Calculated properties

[r2SCAN] monoclinic hafnium oxide in P2₁/c, complex formed by a Sn-on-Hf substitution and a Ta-on-Hf substitution, total magnetization (μB): 0 for q = -1, 1 for q = -2, metastable minimum for q = -1 (remark: the host also self-traps holes; such values missed their lab check): emission bandwidth at 0 K for hole capture by a center of charge -2 = 0.48 eV
[r2SCAN] cubic diamond (carbon), Sn-vacancy complex, total magnetic moment 1 μB for q = -1 and 0 μB for q = -2 (remark: such values missed their lab check): emission FWHM at 0 K for electron capture in charge state -1 = 0.12 eV, emission bandwidth at 0 K for hole capture by a center of charge -2 = 0.10 eV
[HISS] beta-silicon nitride in P6₃/m, complex formed by a C-on-Si substitution and a missing N atom, N site, CN = 3 (Si), d_avg = 1.74 Å, M = 0 μB (q = -1), 1 μB (q = -2), metastable at q = -1 (remark: such values missed their lab check): emission FWHM at 0 K for electron capture in charge state -1 = 0.68 eV, emission bandwidth at 0 K for hole capture by a center of charge -2 = 0.68 eV
[r2SCAN] 4H-SiC in P63mc, N on C's site next to a vacancy of C, on the hexagonal site of C and the quasi-cubic site of C, net spin 0 μB at charge +3 and 1 μB at charge +2, in a metastable form at charge +2 (remark: the pair isn't bound at some charges; such values missed their lab check): emission FWHM at 0 K for electron capture in charge state +3 = 0.35 eV
[r2SCAN] alpha-alumina, complex formed by a Ge-on-Al substitution and a missing O atom, total magnetic moment 1 μB for q = +2 and 0 μB for q = +1 (remark: one charge is never the lowest (negative U); such values missed their lab check): emission FWHM at 0 K for electron capture in charge state +2 = 0.65 eV
[DD-r2SCAN] bixbyite indium oxide in Ia3̄, complex formed by a Ga-on-In substitution and a missing In atom, In sites with 6 O ligands, mean bond length 2.19 Å, and 6 O ligands, mean bond length 2.19 Å, net spin moment 3 μB when the charge is +2 and 2 μB when it is +1 (remark: the same atoms are lower as another defect; such values missed their lab check): emission FWHM at 0 K for electron capture in charge state +2 = 0.49 eV
[HISS] silicon, complex formed by N on a lattice site and Pt on a lattice site, total magnetic moment 0 μB for q = +1 and 1 μB for q = 0 (remark: one charge is never the lowest (negative U); such values missed their lab check): emission FWHM at 0 K for electron capture in charge state +1 = 0.12 eV, emission bandwidth at 0 K for hole capture by a center of charge 0 = 0.13 eV
[r2SCAN] aluminum nitride, complex formed by a Ca-on-Al substitution and a missing N atom, total magnetic moment 0 μB for q = +2 and 1 μB for q = +1 (remark: such values missed their lab check): emission FWHM at 0 K for electron capture in charge state +2 = 0.55 eV